{"formula": "HfZrO4", "sg": "Cmmm", "case": "interstitial As", "xc": "r2SCAN meta-GGA", "Bader charge of the As atom in charge state +5 [e]": 2.81, "Bader charge of the As atom in charge state -1 [e]": -0.31, "Bader charge of the As atom in charge state -3 [e]": -1.34, "Bader charge of the As atom in charge state -4 [e]": -1.42, "Bader charge of the As atom in charge state -5 [e]": -1.49}
{"formula": "2H-WS2", "sg": "P63/mmc", "case": "As on W's site", "xc": "r2SCAN+rVV10", "remark": "this charge state isn't settled", "Bader charge of the As atom in charge state -2 [e]": 0.79}